{"compound": "Cd₂P₂O₇ (cadmium pyrophosphate)", "space_group": "P1̄", "method": "Boltzmann equation in r2SCAN", "relative coherence contribution to the lattice thermal conductivity at 300 K (r2SCAN) [%]": 20.71, "ratio of maximum to minimum directional lattice thermal conductivity at 300 K from the Boltzmann transport equation with the r2SCAN functional": 1.86, "κ_lat along the lowest-conductivity axis (T = 300 K, BTE, r²SCAN) [W m-1 K-1]": 1.19, "mean relative phonon linewidth at 300 K (r2SCAN) [%]": 3.5, "mean κ_lat at T = 300 K obtained by solving the phonon Boltzmann equation with r2SCAN force constants [W m-1 K-1]": 1.76}
{"compound": "BaAl(BO₃)F₂ (BABF)", "space_group": "P6̄2c", "method": "Boltzmann equation in r2SCAN", "relative coherence contribution to the lattice thermal conductivity at 300 K (r2SCAN) [%]": 7.20, "ratio of maximum to minimum directional lattice thermal conductivity at 300 K from the Boltzmann transport equation with the r2SCAN functional": 1.16, "κ_lat along the lowest-conductivity axis (T = 300 K, BTE, r²SCAN) [W m-1 K-1]": 2.74, "mean relative phonon linewidth at 300 K (r2SCAN) [%]": 2.2, "mean κ_lat at T = 300 K obtained by solving the phonon Boltzmann equation with r2SCAN force constants [W m-1 K-1]": 3.02}
{"compound": "ordered Sr₀.₂₅Ca₀.₇₅O", "space_group": "Pm3̄m", "method": "Boltzmann equation in r2SCAN", "relative coherence contribution to the lattice thermal conductivity at 300 K (r2SCAN) [%]": 3.29, "ratio of maximum to minimum directional lattice thermal conductivity at 300 K from the Boltzmann transport equation with the r2SCAN functional": 1.00, "κ_lat along the lowest-conductivity axis (T = 300 K, BTE, r²SCAN) [W m-1 K-1]": 10.97, "mean relative phonon linewidth at 300 K (r2SCAN) [%]": 2.9, "mean κ_lat at T = 300 K obtained by solving the phonon Boltzmann equation with r2SCAN force constants [W m-1 K-1]": 10.97}